First-principles data

formula  case  functional  remark  result
the reaction Al(CH3)3Br* → Al(CH3)2Br* + CH3* on Al-terminated γ-TiAl(110)  -  harmonic transition-state theory on optB88-vdW//rev-vdW-DF2  the same calculation in rev-vdW-DF2 missed its lab check on barriers  log10 of the forward rate constant in s⁻¹ (200 °C) 4.8; log10 of the forward rate constant in s⁻¹ (300 °C) 6.0; log10 of the forward rate constant in s⁻¹ (400 °C) 6.8; log10 of the backward rate constant in s⁻¹ (300 °C, per site at unit coverages) 2.6
decomposition of surface-bound SiBr₂(CH₃)₂ to surface-bound SiBr(CH₃)₂ and bromine adatom on W(110)  -  harmonic transition-state theory on optB88-vdW//rev-vdW-DF2  the same calculation in rev-vdW-DF2 missed its lab check on barriers; the barrier may be too low, as DFT didn't follow the whole path  log10 of the forward rate constant in s⁻¹ (200 °C) 9.2; log10 of the forward rate constant in s⁻¹ (300 °C) 9.8; log10 of the forward rate constant in s⁻¹ (400 °C) 10.2; log10 of the backward rate constant in s⁻¹ (300 °C, per site at unit coverages) 9.4; log10 of the reaction probability per collision from the gas (300 °C) 0.0
dissociation of RuO(chd)* into RuO* and chd* on Ru(0001)  chd: 1,3-cyclohexadiene  harmonic transition-state theory on r2SCAN+rVV10//rev-vdW-DF2  the same calculation in rev-vdW-DF2 missed its lab check on barriers; the barrier may be far too high, as the path may not begin at the reactant's lowest pose; only an estimate, as no saddle converged  log10 of the forward rate constant in s⁻¹ (200 °C) -3.7; log10 of the forward rate constant in s⁻¹ (300 °C) -0.6; log10 of the forward rate constant in s⁻¹ (400 °C) 1.6; log10 of the backward rate constant in s⁻¹ (300 °C, per site at unit coverages) 0.3
Rh(C₂H₅)* → Rh* + C₂H₅* step on aluminum/rhodium-terminated RhAl(110)  -  harmonic transition-state theory on RPBE//rev-vdW-DF2  -  log10 of the forward rate constant in s⁻¹ (200 °C) 2.3; log10 of the forward rate constant in s⁻¹ (300 °C) 4.2; log10 of the forward rate constant in s⁻¹ (400 °C) 5.5; log10 of the backward rate constant in s⁻¹ (300 °C, per site at unit coverages) 8.4
reaction Ti(N(CH3)2)(NH3)* → Ti(N(CH3)2)* + NH3* on N/Ti-terminated TiN(100)  -  harmonic transition-state theory on rev-vdW-DF2  this method missed its lab check on barriers  log10 of the forward rate constant in s⁻¹ (200 °C) 2.9; log10 of the forward rate constant in s⁻¹ (300 °C) 4.7; log10 of the forward rate constant in s⁻¹ (400 °C) 5.9; log10 of the backward rate constant in s⁻¹ (300 °C, per site at unit coverages) 8.4
*BI₃ → *BI₂ + *I on Mo(110) predosed with boron to 23.2 atoms nm⁻²  cell cross-section 1.12 nm^2  harmonic transition-state theory on rev-vdW-DF2  this method missed its lab check on clean surfaces' barriers; an adsorbed state may be short-lived  log10 of the forward rate constant in s⁻¹ (200 °C) 11.7; log10 of the forward rate constant in s⁻¹ (300 °C) 11.8; log10 of the forward rate constant in s⁻¹ (400 °C) 11.9
reaction Ru(acac)(CO)2* → Ru(CO)2* + acac* on Ru/Si-terminated CsCl-type RuSi(110)  acac: acetylacetonate  harmonic transition-state theory on rev-vdW-DF2  this method missed its lab check on barriers; the saddle is mainly another motion than the bond's breaking  log10 of the forward rate constant in s⁻¹ (200 °C) -1.9; log10 of the forward rate constant in s⁻¹ (300 °C) 0.7; log10 of the forward rate constant in s⁻¹ (400 °C) 2.6; log10 of the backward rate constant in s⁻¹ (300 °C, per site at unit coverages) 3.8
elementary step NH₃* + F* ⟶ NH₂* + HF* on F-precovered Ir(111) at 13.6 F per nm²  cell cross-section 1.03 nm^2  harmonic transition-state theory on r2SCAN+rVV10//rev-vdW-DF2  the same calculation in rev-vdW-DF2 missed its lab check on clean surfaces' barriers; only an estimate, as no saddle converged; may be too fast, as any rise to the separated fragments isn't counted  log10 of the forward rate constant in s⁻¹ (200 °C, per site at unit coverages) 0.8; log10 of the forward rate constant in s⁻¹ (300 °C, per site at unit coverages) 3.0; log10 of the forward rate constant in s⁻¹ (400 °C, per site at unit coverages) 4.6
reaction MoH2Cp2* → MoHCp2* + H* on Si-terminated Mo3Si(110)  -  harmonic transition-state theory on RPBE//rev-vdW-DF2  the reactant is unbound in this method, so this means little  log10 of the forward rate constant in s⁻¹ (200 °C) 11.2; log10 of the forward rate constant in s⁻¹ (300 °C) 11.7; log10 of the forward rate constant in s⁻¹ (400 °C) 12.1
decomposition of surface-bound SiHCl to surface-bound SiCl and hydrogen adatom on Rh(111)  -  harmonic transition-state theory on r2SCAN+rVV10//rev-vdW-DF2  the same calculation in rev-vdW-DF2 missed its lab check on barriers; the saddle is mainly another motion than the bond's breaking; the slab's lower magnetic state isn't used  log10 of the forward rate constant in s⁻¹ (200 °C) 10.1; log10 of the forward rate constant in s⁻¹ (300 °C) 10.6; log10 of the forward rate constant in s⁻¹ (400 °C) 10.9; log10 of the backward rate constant in s⁻¹ (300 °C, per site at unit coverages) 3.6
the reaction CH3CHCH* → CH2CHCH* + H* on Hf/N-terminated HfN(100)  -  harmonic transition-state theory on RPBE//rev-vdW-DF2  the program warned about an electronic state  log10 of the forward rate constant in s⁻¹ (200 °C) -1.8; log10 of the forward rate constant in s⁻¹ (300 °C) 0.5; log10 of the forward rate constant in s⁻¹ (400 °C) 2.2; log10 of the backward rate constant in s⁻¹ (300 °C, per site at unit coverages) -0.2
surface reaction MoOCl₂(a) → MoCl₂(a) + O(a) on the Si termination of hexagonal MoSi₂(101̄1)  -  harmonic transition-state theory on r2SCAN+rVV10//rev-vdW-DF2  the same calculation in rev-vdW-DF2 missed its lab check on barriers  log10 of the forward rate constant in s⁻¹ (200 °C) 2.8; log10 of the forward rate constant in s⁻¹ (300 °C) 4.6; log10 of the forward rate constant in s⁻¹ (400 °C) 5.9
conversion of adsorbed Al(C₂H₅)₃ and adsorbed CuI into adsorbed Al(C₂H₅)₃I and adsorbed Cu on Al-terminated θ-CuAl₂(001)  -  harmonic transition-state theory on rev-vdW-DF2  this method missed its lab check on barriers; the surface itself rearranges; further bonds break past the saddle  log10 of the forward rate constant in s⁻¹ (200 °C, per site at unit coverages) 5.9; log10 of the forward rate constant in s⁻¹ (300 °C, per site at unit coverages) 6.9; log10 of the forward rate constant in s⁻¹ (400 °C, per site at unit coverages) 7.6; log10 of the backward rate constant in s⁻¹ (300 °C, per site at unit coverages) 10.1
formation of SiH₃* and H* from SiH₄* on the Ni/Si-terminated NiSi(111) slab at an initial coverage of 2.6 Si* per nm²  cell cross-section 1.16 nm^2  harmonic transition-state theory on RPBE//rev-vdW-DF2  the reactant is unbound in this method, so this means little  log10 of the forward rate constant in s⁻¹ (200 °C) 5.7; log10 of the forward rate constant in s⁻¹ (300 °C) 6.6; log10 of the forward rate constant in s⁻¹ (400 °C) 7.2
the reaction NCH2CH2N* → NCH2CHN* + H* on Al/Ni-terminated NiAl(110)  -  harmonic transition-state theory on rev-vdW-DF2  this method missed its lab check on barriers  log10 of the forward rate constant in s⁻¹ (200 °C) 4.9; log10 of the forward rate constant in s⁻¹ (300 °C) 6.3; log10 of the forward rate constant in s⁻¹ (400 °C) 7.3; log10 of the backward rate constant in s⁻¹ (300 °C, per site at unit coverages) 7.9
reaction iPr-dad* → CH3CH(CH2)NCHCHNCH(CH3)CH3* + H* on Ni-terminated δ-Ni2Si(100) (axes b < a < c)  iPr-dad: 1,4-diisopropyl-1,4-diazabutadiene  harmonic transition-state theory on rev-vdW-DF2  this method missed its lab check on barriers  log10 of the forward rate constant in s⁻¹ (200 °C) 0.9; log10 of the forward rate constant in s⁻¹ (300 °C) 2.9; log10 of the forward rate constant in s⁻¹ (400 °C) 4.3; log10 of the backward rate constant in s⁻¹ (300 °C, per site at unit coverages) 8.4; log10 of the reaction probability per collision from the gas (300 °C) 0.0
Al(CH₃CH(CH₂)CH₃)(CH₃)* → Al(CH₃)* + CH₃CH(CH₂)CH₃* on the Al-terminated Al₃Ta(110) surface  -  harmonic transition-state theory on rev-vdW-DF2  this method missed its lab check on barriers; no saddle was found on the path  log10 of the forward rate constant in s⁻¹ (200 °C) 11.7; log10 of the forward rate constant in s⁻¹ (300 °C) 12.2; log10 of the forward rate constant in s⁻¹ (400 °C) 12.7; log10 of the backward rate constant in s⁻¹ (300 °C, per site at unit coverages) 13.1
the reaction HCO* → CO* + H* on Si-terminated C49-TiSi2(021) (axes a < c < b)  -  harmonic transition-state theory on r2SCAN+rVV10//rev-vdW-DF2  the same calculation in rev-vdW-DF2 missed its lab check on barriers  log10 of the forward rate constant in s⁻¹ (200 °C) 3.8; log10 of the forward rate constant in s⁻¹ (300 °C) 5.3; log10 of the forward rate constant in s⁻¹ (400 °C) 6.5; log10 of the backward rate constant in s⁻¹ (300 °C, per site at unit coverages) 3.3
the reaction Ti(N(CH3)2)2Cl2* → Ti(N(CH3)2)Cl2* + N(CH3)2* on Al-terminated Al3Ti(110)  -  harmonic transition-state theory on optB88-vdW//rev-vdW-DF2  the same calculation in rev-vdW-DF2 missed its lab check on barriers  log10 of the forward rate constant in s⁻¹ (200 °C) 6.9; log10 of the forward rate constant in s⁻¹ (300 °C) 8.1; log10 of the forward rate constant in s⁻¹ (400 °C) 8.9; log10 of the backward rate constant in s⁻¹ (300 °C, per site at unit coverages) 5.1; log10 of the reaction probability per collision from the gas (300 °C) 0.0
SiI₂CH₂CHCH₂ dissociation into CH₂CHCH₂ and SiI₂ on the Si-terminated (011) surface of PtSi (lattice axes b < a < c)  -  harmonic transition-state theory on RPBE//rev-vdW-DF2  a lower path, on which other bonds change too, may exist  log10 of the forward rate constant in s⁻¹ (200 °C) 3.0; log10 of the forward rate constant in s⁻¹ (300 °C) 5.0; log10 of the forward rate constant in s⁻¹ (400 °C) 6.4; log10 of the backward rate constant in s⁻¹ (300 °C, per site at unit coverages) 7.2
the reaction Mo(NH)Cl4* → Mo(NH)Cl3* + Cl* on Mo/N-terminated β-Mo2N(001)  -  harmonic transition-state theory on optB88-vdW//rev-vdW-DF2  the same calculation in rev-vdW-DF2 missed its lab check on barriers  log10 of the forward rate constant in s⁻¹ (200 °C) 11.0; log10 of the forward rate constant in s⁻¹ (300 °C) 11.3; log10 of the forward rate constant in s⁻¹ (400 °C) 11.6
reaction Ir(C₂H₅)(CO)₃* + H* → Ir(CO)₃* + C₂H₆* on the Al/Ir-terminated IrAl(110) surface  -  harmonic transition-state theory on RPBE//rev-vdW-DF2  -  log10 of the forward rate constant in s⁻¹ (200 °C, per site at unit coverages) 1.7; log10 of the forward rate constant in s⁻¹ (300 °C, per site at unit coverages) 3.6; log10 of the forward rate constant in s⁻¹ (400 °C, per site at unit coverages) 5.0; log10 of the backward rate constant in s⁻¹ (300 °C, per site at unit coverages) -1.2
dissociation of BOC(CH₃)(CHC(CH₃)(O))* into acac* and B* on Cu(111)  acac: acetylacetonate  harmonic transition-state theory on RPBE//rev-vdW-DF2  -  log10 of the forward rate constant in s⁻¹ (200 °C) -11.6; log10 of the forward rate constant in s⁻¹ (300 °C) -7.4; log10 of the forward rate constant in s⁻¹ (400 °C) -4.4; log10 of the backward rate constant in s⁻¹ (300 °C, per site at unit coverages) 10.7
CCC* dissociation into C2* and C* on the Si-terminated CoSi₂(111) surface  -  harmonic transition-state theory on optB88-vdW//rev-vdW-DF2  the same calculation in rev-vdW-DF2 missed its lab check on barriers; the surface itself rearranges  log10 of the forward rate constant in s⁻¹ (200 °C) 4.6; log10 of the forward rate constant in s⁻¹ (300 °C) 6.1; log10 of the forward rate constant in s⁻¹ (400 °C) 7.2; log10 of the backward rate constant in s⁻¹ (300 °C, per site at unit coverages) 9.4
decomposition of surface-bound CHCHCHC to surface-bound CCHCHC and hydrogen adatom on Co(0001)  -  harmonic transition-state theory on r2SCAN+rVV10//rev-vdW-DF2  the same calculation in rev-vdW-DF2 missed its lab check on barriers; its magnetic state may differ from rev-vdW-DF2's  log10 of the forward rate constant in s⁻¹ (200 °C) 8.1; log10 of the forward rate constant in s⁻¹ (300 °C) 9.0; log10 of the forward rate constant in s⁻¹ (400 °C) 9.7; log10 of the backward rate constant in s⁻¹ (300 °C, per site at unit coverages) 8.9
dissociation of adsorbed C₂H₅ into adsorbed CH₃ and CH₂ on the Si-terminated Mo₅Si₃(110) surface  -  harmonic transition-state theory on rev-vdW-DF2  this method missed its lab check on barriers  log10 of the forward rate constant in s⁻¹ (200 °C) -9.3; log10 of the forward rate constant in s⁻¹ (300 °C) -5.4; log10 of the forward rate constant in s⁻¹ (400 °C) -2.7; log10 of the backward rate constant in s⁻¹ (300 °C, per site at unit coverages) -5.8